First-principles data

## Nb (Im-3m), CTB on (112), with in-plane displacement from the ideal configuration, normal strain ε$_⊥$ = −3%, including work against constant σ$_⊥$
DFT-r2SCAN results
remark: rough
normal displacement across the fault (positive for expansion): 0.04 angstrom

## amorphous Si3N4 with 4.3 NH2 and 4.3 NH per nm², reaction [C3H4F3S]* + MoCl5 → Cl* + [C3H4F3S]MoCl4 at a full inhibitor layer of CF3C2H4SH (bound by CF3C2H4SH + NH2* → C3H4SF3* + NH3; 3.4 per nm²), 1.16 nm² cell, gas at 10 Pa
transition-state theory on optB88-vdW//r²SCAN+rVV10 results
remark: not checked against measurements; an unconfirmed saddle; its edge-sharing tetrahedra may be unusually reactive; one patch of a glass that a learned potential made; the slab has a lower form; with estimated vibrations
activation energy for reaction out of the adsorbed state from the Arrhenius equation at 400 °C: 1.32 eV
lg(k/s⁻¹) for the reaction starting from the adsorbed state, 400 °C: 0.8
decadic logarithm of the reverse reaction rate constant, k in s⁻¹, at 400 °C: -0.8
log10 of the reaction probability per impingement at T = 400 °C: -10.9

## the reaction NbH2(Cp)* → NbH(Cp)* + H* on Si-terminated NbSi2(10-12)
rev-vdW-DF2 results
remark: this method missed its lab check; the surface itself rearranges
forward activation barrier from the adsorbed reactant: 0.25 eV

## Pd$_5$ZnP (P4/mmm)
TASK results
remark: not checked against measurements
ρ₀λ product along a (constant mean free path approximation): 17.5 ×10⁻¹⁶ Ω m²
ρλ along the c axis at constant λ: 12.3 ×10⁻¹⁶ Ω m²
product of bulk resistivity and electron mean free path, averaged over current directions, with constant mean free path: 15.4 ×10⁻¹⁶ Ω m²

## In$_3$AlAs$_4$ (P-43m), Zn interstitial defect, alloy with an ordered atomic arrangement
DFT-HSE06 results
remark: a further charge may be stable; a lower state may be missing; this method missed its lab check
maximum stable charge state, q$_{max}$: 2 e
minimum stable charge state: 0.00 e

## gold adatom on the aluminum-terminated (001) face of AuAl in the P21/m structure, ideally truncated crystal, lowest-energy surface termination, cell angle beta of 92 degrees
PBEsol + transition-state theory with r²SCAN vibrations results
remark: the same calculation in r2SCAN missed its lab check on pure metals' adatoms; its lowest form is Al vacancy plus Al adatom plus Au adatom; a lower path may exist; this ideal face wouldn't be stable in equilibrium
log10 of the single-defect diffusivity in the [010] direction in cm² s⁻¹ at 300 °C: -7.3
lg(δD) for surface mass transport parallel to [010], δD in cm³/s, T = 100 °C, stoichiometric crystal: -21.4
lg(δD) for surface mass transport parallel to [010], δD in cm³/s, T = 300 °C, stoichiometric crystal: -17.5
lg(δD) for surface mass transport parallel to [010], δD in cm³/s, T = 400 °C, stoichiometric crystal: -16.4

## CF2 adsorbed on fluorinated monoclinic HfO2(-111), with 18.3 F per nm², coverage 0.76 per nm², intact
ωB97M-V//r²SCAN+rVV10 results
remark: not checked against measurements; the surface is metastable, as it has a lower form
energy of adsorption, negative when adsorption is favorable: -0.91 eV

## elementary step MoF$_6$* → MoF$_5$* + F* on Si-terminated MoSi$_2$(10-11) (hexagonal phase)
optB88-vdW//rev-vdW-DF2 results
remark: this method puts whole depositions too far uphill; the surface itself rearranges
reaction energy for separately adsorbed reactants and products: -0.80 eV